First-principles data

Ti₈CO₄ [P-4m2, No. 115], neutral Ti vacancy (V_Ti) (next to 3 O), 26-atom supercell, elemental reference states / DFT-r2SCAN / defect formation energy: 1.66 eV
Sr₃Pd₂Al₉ [Immm, No. 71] / DFT-r2SCAN / energy of formation: -0.44 eV/atom
Ti6Bi2P, (10-10) film, about 12 Å thick (on the ordered crystal's own axes), with Sc for the outermost Ti / DFT-r2SCAN / density of states within about 0.2 eV of the Fermi level: 0.667 states/eV per atom / spin polarisation near the Fermi level: 11.01 % / largest spin moment on one atom: 0.557 μB
Mg2LaZn2Sn2 [R-3m] / r²SCAN+SOC / density of states within about 0.2 eV of the Fermi level: 0.275 states/eV per atom
ScNi₂B₂C, (100) thin film, roughly 8 angstroms thick, using the ordered phase's crystallographic axes, outermost nickel atoms replaced by copper / DFT-HSE06 / theoretical band gap: 0.00 eV
SnPt₂SSe₅ [P3m1, No. 156], Te on the S site (Te_S), 1 of 4 replaced / r²SCAN+D3(BJ) / lattice constant a: 3.744 Å / lattice constant c: 16.78 Å / mean distance from the doped site to its 3 nearest neighbours: 2.656 Å / change in volume per atom: 1.322 %
Zr₂TiGeO₈ [I-4, No. 82], neutral Zr self-interstitial (Zrᵢ), simulation box of 24 atoms / DFT-HSE06 / largest shift of a host atom: 2.517 Å
Cu₂CoTi₃S₈ [R-3m, No. 166], P on the S site (P_S) (next to 1 Cu and 3 Ti), 1 of 16 replaced / r²SCAN+rVV10 (remark: doubtful: it includes the strain energy of another functional's geometry) / substitution energy: 1.72 eV
ZrCo2Al [Fm-3m], (110) surface, 6.4 Å film / DFT-HSE06 / theoretical band gap: 0.00 eV
ScHfP2 [I41/amd], (110) surface, 5.5 Å film / DFT-r2SCAN / work function: 3.95 eV
SrNi₄Ga₂ [I4/mcm, No. 140], (101) slab, 7.9 Å thin film / DFT-HSE06 / work function: 3.29 eV
MoPt₃ [Pmmm, No. 47] / DFT-r2SCAN / theoretical band gap: 0.00 eV
ScInN2 [P3m1], (11-20) surface, 5.3 Å film / N12 / ionization energy: 4.18 eV
Cd₄STe₃ [P-4m2, No. 115], neutral Cd vacancy (V_Cd) (next to 2 S and 2 Te), simulation box of 32 atoms / DFT-r2SCAN / mean outward shift of the defect site's first shell of neighbours: -0.132 Å / largest shift of a host atom: 0.256 Å
TaMoNiAl [F-43m, No. 216] / DFT-PBEsol / bulk modulus: 199 GPa
MgMoO₄ [P4/nbm, No. 125] / DFT-HSE06 / mean electron mass: 1.21 m_e
In₂GaAlS₆ [C2/c, No. 15], (110) slab, 8.3 Å thin film / DFT-HSE06 / surface energy: 0.37 J/m2
BiSb3Te6 [P21/m], (010) surface, 8.5 Å film / DFT-PBEsol / electron affinity: 4.30 eV
BaAl4O7 [Pmn21], Ga substituting for Al (site 2 of 2), 12.5% Ga / DFT-r2SCAN / lattice constant a: 12.88 Å / lattice constant b: 5.153 Å / lattice constant c: 4.920 Å / mean distance from the doped site to its 4 nearest neighbours: 1.850 Å / change in volume per atom: 0.920 %
ZrMo₂B₄ [C2/m, No. 12], W on the Mo site (W_Mo), 1 of 10 replaced / DFT-r2SCAN / density of states within about 0.4 eV of the Fermi level: 0.338 states/eV per atom
Pt₁₁Al₅ [P2/m, No. 10], Ir on the Pt site (Ir_Pt) (site 1 of 7), 1 of 22 replaced / DFT-HSE06 (remark: doubtful: it includes the strain energy of another functional's geometry) / substitution energy: 0.76 eV
Ta₂PdAl₃ [P6₃/mmc, No. 194], (10-10) slab, 8.9 Å thin film / DFT-r2SCAN / mean distance to the nearest neighbour: 2.602 Å / distance between the film's outermost nuclei: 7.798 Å / shortest distance between two atoms: 2.400 Å
Na₂PtSe₂ [Cmc2₁, No. 36], (100) slab, 7.4 Å thin film / HISS / ionization energy: 5.04 eV
MgHfPt14 [P4/mmm], neutral Pt vacancy (site 4 of 5), 32-atom cell / DFT-HSE06 / density of states within about 0.4 eV of the Fermi level: 0.720 states/eV per atom
Fe3Pt2Ni5 [P4/mmm], Al substituting for Ni (site 2 of 3), 10% Al / DFT-PBEsol / lattice constant a: 2.595 Å / lattice constant c: 17.64 Å / mean distance from the doped site to its 12 nearest neighbours: 2.596 Å / change in volume per atom: 1.129 %
Ba₃LaSr₄Zn₂ [Amm2, No. 38] / DFT-r2SCAN / density: 3.708 g/cm³ / mean distance to the nearest neighbour: 3.658 Å / lattice constant a: 5.810 Å / lattice constant b: 5.813 Å / lattice constant c: 27.37 Å / mean distance from Ba to its 13 nearest neighbours: 3.999 Å
CoVS3 [P21/m], (100) surface, 17.5 Å film / GAM / work function: 5.61 eV
TaSSe, ultrathin sheet / DFT-r2SCAN (remark: doubtful) / work function: 5.84 eV
ZnWF6 [R-3], Cr substituting for W, 1 in 4 / DFT-r2SCAN / density of states within about 0.4 eV of the Fermi level: 0.228 states/eV per atom / spin polarisation near the Fermi level: 100 % / net spin moment of the cell: 8 μB / largest spin moment on one atom: 2.577 μB
Sr₂Pt₃Zn₆ [P-62m, No. 189], (10-10) slab, 6.7 Å thin film / DFT-r2SCAN (remark: doubtful) / density of states within about 0.2 eV of the Fermi level: 0.413 states/eV per atom
Ba2Au5As3 [C222], Pb substituting for Au (site 4 of 4), 1 in 15 / SCAN+rVV10 (remark: doubtful: it includes the strain energy of another functional's geometry) / substitution energy: 0.55 eV
NdOs₄P₁₂ [Im-3, No. 204], Ru on the Os site (Ru_Os), 1 of 8 replaced / DFT-r2SCAN / density of states within about 0.4 eV of the Fermi level: 0.396 states/eV per atom / spin polarisation near the Fermi level: -0.90 % / net spin moment of the cell: 6.484 μB / largest spin moment on one atom: 2.814 μB